Calculated properties

Crystal	Space group	Case	Functional	Remark	Result
gaseous CFCl2I⁺	-	doublet, cation of: dichlorofluoroiodomethane	ωB97X-D3(BJ)	-	max. bond angle Cl-C-F 113 degrees; θ_min(Cl–C–I) 93 degrees; max. bond angle Cl-C-I 113 degrees; angle F-C-I 109 degrees
the gas-phase ion-pair formation e⁻ + SiF3(OiPr) → SiF2(OiPr)⁺ + F⁻ + e⁻	-	-	ωB97M-V//ωB97X-D3(BJ)	not checked against measurements	thermodynamic threshold (T = 0 K) 11.18 eV
silanol-terminated SiO2 (α-cristobalite, (101) face) with 4.9 single ≡Si–OH sites per nm²	-	Si atom (in Cl5Si2; bonded to 2 Cl and Si, and to O of the surface) of the adsorbed product of the step O-H* + Si2Cl6 → O-Si(SiCl3)Cl2* + HCl (SiCl3 = trichlorosilyl), adsorbed at an areal density of 0.61/nm²	r2SCAN ΔSCF on r2SCAN+rVV10 geometries	its lab check passed, but had no case like this; the product may have lower forms	Si 2p3/2 binding energy (referenced to the vacuum level of the adsorbate-free surface, calibrated to one measured line) 108.66 eV; Si 2p3/2 binding energy shift relative to the substrate peak 0.01 eV; Si 2p3/2 core-level shift excluding final-state screening, relative to the same line of the substrate 0.70 eV; final-state contribution to the Si 2p3/2 core-level shift relative to the substrate peak -0.69 eV
cubic Ir (iridium)	Fm-3m, no. 225	O at a vacancy trap site, exposed to H2O and H2 at 1 bar each, equilibrium vacancy population, compound formation suppressed	r2SCAN+rVV10 on rescaled r2SCAN geometries	not checked against measurements	base-10 logarithm of the solid solubility of oxygen at 100 °C in atoms per matrix atom -58.1; base-10 logarithm of the solid solubility of oxygen at 400 °C in atoms per matrix atom -32.8; base-10 logarithm of the solid solubility of oxygen at 800 °C in atoms per matrix atom -20.9
gaseous WF3Cl3⁺	-	doublet, cation of: trichlorotrifluorotungsten	ωB97X-D3(BJ)	-	vibrational zero-point energy 0.317 eV; lowest normal-mode frequency (harmonic) 71 cm-1; highest harmonic frequency 782 cm-1
Si(110) surface with all other surface sites capped by H	-	reaction SiH3* + H* → SiH2* + H2(g) (elimination from an adsorbed fragment; the group's H leaves with the other site's H) at two bonded surface atoms (Ge-SiH3 and Ge-H), periodic surface cell, 1.25 nm²	HSE06-D3(BJ)//r2SCAN+rVV10 with a CCSD(T) cluster correction	not checked against measurements; the path's product lies well above the lowest	reaction energy including product desorption 2.26 eV; pre-desorption reaction energy (to adsorbed products) 2.20 eV; desorption energy of the gaseous product 0.06 eV
the gas-phase reaction PdCp(allyl) + HF → PdCpF + propene	-	-	ωB97M-V//PBE0-D3(BJ)	not checked against measurements; unsure, as CCSD(T) disagrees; a ground state's spin is unsure	reaction enthalpy at 298 K 126.5 kJ mol⁻¹; ΔG_rxn at 298 K and 1 bar 104 kJ mol⁻¹; ΔG_rxn at 500 K and 1 bar 90 kJ mol⁻¹; ΔG_rxn at 700 K and 1 bar 76 kJ mol⁻¹
Ga vacancy near the interface of Al2O3 on GaN(0001)	-	in GaN, 0.8 Å from interface 1 (GaN (0001), Ga face, against Al2O3), 3 N + 1 O neighbours	HSE06 hybrid DFT	one site in one model; a broken-symmetry spin state	net magnetic moment (spin only) in charge state 0 1 μ_B; minimum N–N distance across the vacancy (q = 0) 3.59 Å; largest atomic Hirshfeld spin population, on N, charge state 0 0.78 μ_B
uncharged 180° domain wall in an SnS-type monolayer of GeS	-	started on a row with an upper metal, two walls per 10 cells	DFT (PBEsol)	not checked against measurements; the wall may be at a saddle, and functionals differ widely	σ_DW (negative if stripe domains are more stable) 62.67 meV/Å; wall width (from the steepest gradient between rows) 6.6 Å; ratio of the peak polar displacement between domain walls to that of the monodomain layer 0.99
the gas-phase protolysis WCl5 + HCOOH → W(HCOO)Cl4 + HCl	-	-	ωB97M-V//ωB97X-D3(BJ)	-	Eckart tunnelling factor κ at 100 °C for the highest TS 1; Eckart tunnelling factor κ at 200 °C for the highest TS 1; Eckart tunnelling factor κ at 300 °C for the highest TS 1; Eckart tunnelling factor κ at 400 °C for the highest TS 1
reaction Ni(CH3NC(CH3)NCH2)(Me-amd)* → Ni(Me-amd)* + CH3NC(CH3)NCH2* on Ni-terminated δ-Ni2Si(100) (axes b < a < c)	-	Me-amd: N,N'-dimethylacetamidinate	rev-vdW-DF2	this method missed its lab check	activation barrier relative to the adsorbed reactant 0.32 eV
hydroxyl-covered anatase TiO2(001) with a terminal OH density of 4.7 × 10¹⁴ cm⁻²	-	O atom (in C9H21O6Ti; bonded to H and O; donating an H bond to O) of the adsorbed product of the step O-Ti(OiPr)3* + O3 → O-Ti(OiPr)2(OCMe2-OOOH)* (earlier: Ti(OiPr)4 binds at O-H and loses OiPr as iPrOH), adsorbed at an areal density of 0.78/nm²	HSE06 ΔSCF on r2SCAN+rVV10 geometries	not checked against measurements; the real surface's full reconstruction is left out; the product may have lower forms; less sure, as electrons probably drifted into a level that the hole pulls down	O 1s core-level shift (CLS) from O bonded to O in the free O3 molecule -2.60 eV
Si–O bond-breaking reaction in the etching of SiO2 by aqueous OH⁻ with N(CH3)4⁺, modeled by the Si(OH)3-OSiH3 cluster	-	extra explicit H2O: 3, etchant: 1 mol/L, preassociated, mechanism: associative	LC-ωPBE-D3(BJ)/SMD//B3LYP-D4	this method missed its lab check	ΔG_RC relative to isolated reactants (T = 25 °C) -19.7 kJ mol⁻¹; G(TS1) − G(separated reactants) for Si–O formation at 25 °C 37.7 kJ mol⁻¹; Gibbs free energy of the intermediate (adduct) relative to the separated reactants at 25 °C 7.5 kJ mol⁻¹; ΔG‡(TS2) with respect to the separated reactants for Si–O bond scission at 25 °C 28.3 kJ mol⁻¹; relative free energy of the product complex (PC) at 25 °C, with the sum of the isolated reactants set to zero -20.7 kJ mol⁻¹
Ru(0001)-supported Ag6 cluster	-	lowest-energy structure found, unreacted with the surface	r2SCAN+rVV10	this method missed its lab check; the program warned about an electronic state	average adatom–adatom binding energy per atom of the cluster, isolated-adatom reference (positive = attractive) 0.20 eV; reaction energy for cluster(N) → cluster(N−1) + isolated adatom, all adsorbed 0.31 eV; excess energy per atom relative to the bulk metal -0.04 eV; binding energy per atom relative to free atoms (positive = bound) 3.21 eV; fragmentation energy into adsorbed clusters of 4 and 2 atoms 0.48 eV; fragmentation energy into adsorbed clusters of 3 and 3 atoms 0.46 eV
individual O atom on an uncovered GaN(10-10) substrate	-	-	transition-state theory on PBEsol with r2SCAN+rVV10's prefactor	the same calculation in r2SCAN+rVV10 missed its lab check on barriers	site-to-site jump frequency per path along the second-easiest direction at 25 °C 4.9e-15 s⁻¹; site-to-site jump frequency per path along the second-easiest direction at 100 °C 1.7e-09 s⁻¹; site-to-site jump frequency per path along the second-easiest direction at 250 °C 0.0036 s⁻¹; site-to-site jump frequency per path along the second-easiest direction at 400 °C 12 s⁻¹
H2PO4⁻-assisted reaction SiF3-OSi(OH)3 + H2O (aq, Si-O cleavage, SiO2 cluster model)	-	3 additional explicit water molecules, 1 M etchant, associative mechanism	LC-ωPBE-D3(BJ)/SMD//B3LYP-D4	this method missed its lab check; the change with temperature is unreliable; a lower path may exist	decadic logarithm of the Eyring–Polanyi rate per bond in s⁻¹ at 80 °C with etchant at 1 mol dm⁻³ 5.7; decadic logarithm of the Eyring–Polanyi rate per bond in s⁻¹ at 160 °C with etchant at 1 mol dm⁻³ 6.9